Calculated properties

With r2SCAN, we obtain for In3Ag3Y2Gd in Amm2 (biaxially strained by +0.5% in the (001) plane) an electronic density of states near the Fermi level (within about 0.2 eV) of 0.410 states/eV per atom, a near-E_F spin polarization of -7.39 % and a largest atomic spin magnetic moment of 6.871 Bohr magnetons.

With PBEsol, we obtain for NiZr2HfSi4 in Pm (constrained to the HfTi2NiSi4 lattice) an electronic density of states near the Fermi level (within about 0.2 eV) of 0.442 states/eV per atom.

With HSE06+D3(BJ), we obtain for S (sulfur) in P42/mnm (pressure: 4 GPa) (remark: doubtful) an electronic density of states near the Fermi level (within about 0.2 eV) of 0.279 states/eV per atom and an average electron speed at the Fermi level of 10.43 10⁵ m/s.

Calculations on SnTi3 in Pm-3m ([110], [001] shear strain component = +1.12%) with PBEsol yield an electronic density of states near the Fermi level (within about 0.2 eV) of 1.458 states/eV per atom, an elastic strain energy of 0.637 meV per atom and a shear stress component of 1.037 GPa.

With PBEsol, we obtain for CuInSn in F-43m (-1% uniaxial strain along [100]) an electronic density of states near the Fermi level (within about 0.2 eV) of 0.361 states/eV per atom, an average electron speed at the Fermi level of 11.67 10⁵ m/s, an elastic strain energy of 0.364 meV per atom and a longitudinal stress in uniaxial tension (+) or compression (−) of -0.503 GPa.

With PBEsol, we obtain for ReMnPb2O6 in Fm-3m (remark: doubtful) an electronic density of states near the Fermi level (within about 0.2 eV) of 0.396 states/eV per atom, a near-E_F spin polarization of -16.76 % and a largest atomic spin magnetic moment of 3.256 Bohr magnetons.

Calculations on Cu2AgRh in Pmm2 with r2SCAN yield an electronic density of states near the Fermi level (within about 0.2 eV) of 0.671 states/eV per atom, a G_Hill of 50.28 GPa, a polycrystalline Young's modulus (Hill) of 137.0 GPa, a Poisson's ratio (Hill) of 0.362, a polycrystalline longitudinal sound velocity of 4.749 km/s and a polycrystalline transverse sound velocity of 2.206 km/s.

With PBEsol, we obtain for CoRhCaP2 in I-4m2 ((100) in-plane biaxial strain of +1.5%, no out-of-plane cell relaxation) (remark: doubtful: the average over energy may be far from the value at the Fermi level itself, and can even change the other way) an electronic density of states near the Fermi level (within about 0.2 eV) of 0.626 states/eV per atom.

Calculations on ordered Zr0.75Ti0.25As in P3m1 (pressure: 5 GPa) with r2SCAN yield an electronic density of states near the Fermi level (within about 0.2 eV) of 0.333 states/eV per atom.

With HSE06, we obtain for PuZn2 in Fd-3m an electronic density of states near the Fermi level (within about 0.2 eV) of 1.109 states/eV per atom, a near-E_F spin polarization of 45.83 % and a largest atomic spin magnetic moment of 5.262 Bohr magnetons.

Calculations on W2Nb3 in C2/m (constrained to the V3W2 lattice) with BEEF-vdW yield an electronic density of states near the Fermi level (within about 0.2 eV) of 0.508 states/eV per atom.

With optB88-vdW, we obtain for Ag7Al in Fmmm (+4.5% shear strain between [010] and [100]) an electronic density of states near the Fermi level (within about 0.2 eV) of 0.279 states/eV per atom.

With PBEsol, we obtain for Sc2Cu2Ga in P4/mbm (remark: doubtful: the k-mesh, or the interpolation on it, may be too coarse) an electronic density of states near the Fermi level (within about 0.2 eV) of 0.727 states/eV per atom.

With rev-vdW-DF2, we obtain for Sn2TiTe2Se4 in C2/m (-2% biaxial strain in the (001) plane) (remark: doubtful: it relaxed to a cell whose proportions differ from the given one's by over 8%) an electronic density of states near the Fermi level (within about 0.2 eV) of 0.628 states/eV per atom, an elastic strain energy of 3.655 meV per atom and a half-trace of the in-plane stress tensor (compression negative) of -1.187 GPa.

Calculations on SrNi2Ga2 in I4/mmm with r²SCAN+rVV10 yield an electronic density of states near the Fermi level (within about 0.2 eV) of 0.707 states/eV per atom.

With r2SCAN, we obtain for Ni8N in Fm-3m (NM calculation) an electronic density of states near the Fermi level (within about 0.2 eV) of 1.453 states/eV per atom.